| compound | symmetry | system | method | remark | result |
|---|---|---|---|---|---|
| PtAu$_{3}$ | No. 187 | - | r²SCAN | - | volume 17 Å³ per atom |
| Ga$_{2}$SSe$_{2}$ | No. 44 | -1% equibiaxial strain in (001) | HSE | - | theoretical band gap 2.5 eV |
| LaTaAsO | No. 129 | - | r²SCAN | - | density of states within about 0.2 eV of the Fermi level 0.431 states/eV per atom |
| Cs$_{4}$ZnAsP | No. 160 | - | LDA | - | bulk modulus 17 GPa |
| ScNbO$_{4}$ | No. 36 | - | GGA-PBEsol | - | volume 13 Å³ per atom |
| Pb$_{4}$SnS$_{4}$Se | No. 166 | - | r²SCAN | - | volume 27 Å³ per atom |
| SrNiTeO$_{6}$ | No. 149 | +2.4% equibiaxial strain in (0001) | r2SCAN+rVV10 | - | volume 13 Å³ per atom |
| RbK2InCl4 | P2/m | - | GGA-PBEsol | - | lowest optical phonon at the zone centre (negative if imaginary) 34.75 cm⁻¹; mean electronic relative permittivity 2.925; long-wavelength refractive index (mean over directions) 1.710 |
| Ti2PtAu | P4/mmm | - | MACE-MPA-0 (machine-learned potential) | - | formation energy -0.6 eV per atom |
| HfAuAl | No. 187 | - | GGA-PBEsol | - | volume 18 Å³ per atom |
| SrHOI | No. 186 | at 1.5 GPa | optB88-vdW | - | volume 22 Å³ per atom |
| TlAlPAs | No. 160 | - | SCAN+rVV10 | - | mean electron effective mass 0.04 electron masses |
| CsLaTi2O6 | C2/m | - | HSE06+BSE | doubtful | binding energy of the lowest direct exciton 1.191 eV; energy of the lowest bright exciton 4.016 eV; refractive index at 589 nm with excitons 2.026 |
| SnGe | No. 216 | - | SOGGA11 | - | volume 29 Å³ per atom |
| HgCd$_{2}$SSe$_{2}$ | No. 156 | - | r²SCAN | - | formation energy -0.6 eV per atom |
| Ga$_{2}$BAs$_{2}$Sb | No. 44 | - | GGA-PBEsol | doubtful | mean electronic relative permittivity 14.03; mean lattice thermal conductivity at 300 K 30.98 W/(m K); mean lattice thermal conductivity at 300 K with a single isotope of each element 31.84 W/(m K); long-wavelength refractive index (mean over directions) 3.745 |
| Ga$_{3}$AlSb$_{4}$ | No. 38 | -1.2% uniaxial deformation along [001] | r²SCAN | - | volume 29 Å³ per atom |
| Zr$_{2}$TeS | No. 26 | - | r²SCAN | - | theoretical band gap 0.0 eV |
| beta-YAl$_{3}$ | - | - | GGA-PBEsol | - | resistivity at 300 K 17 μΩ cm |
| zinc-blende BeSe | - | +0.5% equibiaxial strain in (001) | GFN1-xTB (tight binding) | - | energy relative to the unstrained cell 0.442 meV/atom; mean in-plane stress, positive in tension 0.842 GPa |
| SrCa$_{4}$O$_{5}$ | No. 12 | - | PBEsol+D3(BJ) | doubtful | mean electron effective mass 0.54 electron masses |
| CdZn$_{3}$S$_{3}$Te | No. 156 | at 2 GPa | DD-RSH-CAM | - | theoretical smallest direct gap 1.594 eV |
| In$_{3}$Ga$_{3}$Sb$_{2}$AsP$_{3}$ | No. 8 | - | r²SCAN | - | hole mass (harmonic mean over directions) 0.123 m_e; highest zone-centre vibration of the computed cell 338.3 cm⁻¹; energy of mixing from In3Ga3Sb2P4 and In3Ga3Sb2As4 in the Cm structure 0.851 meV/atom |
| K3BiTe4 | I-43m | - | PET-OMat-S (machine-learned potential) | without LO-TO splitting | highest zone-center phonon frequency 138 cm⁻¹ |